Calculated properties

With DFT-HSE06, we obtain for Sn5GeSi10 (space group P2) (+1% biaxial strain in the (100) plane) a calculated bandgap energy of 0.42 eV. With DFT-PBE, we obtain for LaFeZn2 (space group P4/mmm) (remark: not the ground state) a mean carrier speed at the Fermi energy of 2.519 10⁵ m/s, a spin polarization near the Fermi level of -49.56 % and a maximum spin magnetic moment on a single atom of 2.384 Bohr magnetons. Calculations on cubic CaMg7Sn4 (space group #215) with PET-OMAD-S+D3(BJ) (machine-learned potential) yield a compression modulus of 45 GPa. Calculations on orthorhombic WAl2 (space group #65) (on the lattice of TiAl2) with DFT-PBE yield a DOS near EF (about ±0.2 eV) of 0.739 states/eV per atom. Calculations on tetragonal IrRu (space group #123) with PW91 yield a mean atomic volume of 14.1 A^3/atom. With DFT-PBE, we obtain for alpha-GeTe (-2.4% biaxial strain in the (10-10) plane, other dimensions held) (remark: doubtful) a strain energy of 8.880 meV atom⁻¹. With DFT-PBEsol, we obtain for LaB6 (space group Pm-3m) a DOS near EF (about ±0.2 eV) of 0.128 states/eV per atom. Calculations on rhombohedral Pb3CdSSe3 (space group #160) (-2% biaxial strain in the (0001) plane) with DFT-HSE06 yield a calculated minimum direct band gap of 0.942 eV.